crystal & symmetry & theory & remark & bulk-to-shear modulus ratio & v$_{l}$ [km/s] & transverse sound velocity [km/s] & average sound velocity [km/s] & θ$_{D}$ [K] & minimum lattice thermal conductivity κ$_{min}$ [W/(m·K)] \\
\hline
Rh$_{3}$RuLa$_{2}$Si$_{4}$ & P$\bar{4}$m2, #115 & r2SCAN & metallic, and in good metals electrons carry most of the heat & 1.52 & 5.78 & 3.42 & 3.79 & 433 & 1.0 \\
LaSb$_{3}$S$_{6}$ & P2$_{1}$/m, #11 & r2SCAN+rVV10 & - & 1.85 & 3.55 & 1.99 & 2.21 & 224 & 0.48 \\
C$_{13}$H$_{14}$ClN$_{5}$ & P$\bar{1}$, #2 & r2SCAN+rVV10 & - & 2.29 & 3.64 & 1.91 & 2.14 & 307 & 0.96 \\
SrY5Te6 & C2/m & r2SCAN+rVV10 & metallic, and in good metals electrons carry most of the heat & 2.20 & 4.08 & 2.17 & 2.43 & 233 & 0.49 \\
CoNiCuF$_{6}$ & C2/c, #15 & r2SCAN+U & - & 2.85 & 5.41 & 2.65 & 2.97 & 395 & 1.2 \\
C$_{4}$H$_{10}$O & P1, #1 & r2SCAN+rVV10 & - & 2.28 & 4.07 & 2.14 & 2.39 & 367 & 1.2 \\
CuNiTi & I4mm, #107 & r2SCAN & metallic, and in good metals electrons carry most of the heat & 2.61 & 5.95 & 3.00 & 3.36 & 430 & 1.2 \\
ZnLa$_{6}$Sb$_{2}$ & P$\bar{6}$2m, #189 & r2SCAN+rVV10 & metallic, and in good metals electrons carry most of the heat & 1.99 & 3.46 & 1.90 & 2.12 & 198 & 0.40 \\
CrCoSe$_{4}$ & P2/m, #10 & r2SCAN+rVV10 & metallic, and in good metals electrons carry most of the heat & 2.60 & 3.66 & 1.85 & 2.07 & 231 & 0.57 \\
ZnAgPd$_{6}$ & C2/m, #12 & r2SCAN & metallic, and in good metals electrons carry most of the heat & 3.52 & 4.50 & 2.04 & 2.30 & 278 & 0.79 \\
AgCoBaP & P4/nmm, #129 & r2SCAN & metallic, and in good metals electrons carry most of the heat & 2.32 & 3.75 & 1.96 & 2.20 & 234 & 0.55 \\
Co$_{8}$Fe & I4/mmm, #139 & r2SCAN & metallic, and in good metals electrons carry most of the heat & 2.53 & 5.94 & 3.02 & 3.39 & 454 & 1.4 \\
C10H6Cl4O2P2 & P21 & r2SCAN+rVV10 & - & 2.06 & 3.20 & 1.74 & 1.94 & 241 & 0.65 \\
AuRbBr$_{3}$ & C2/m, #12 & r2SCAN+rVV10 & - & 3.11 & 2.21 & 1.05 & 1.18 & 110 & 0.24 \\
Bi$_{3}$Ga & Pm$\bar{3}$m, #221 & r2SCAN+rVV10 & metallic, and in good metals electrons carry most of the heat & 5.69 & 2.55 & 0.96 & 1.09 & 106 & 0.27 \\
SrMnF5 & C2/c & r2SCAN+U & - & 3.09 & 5.19 & 2.47 & 2.78 & 328 & 0.88 \\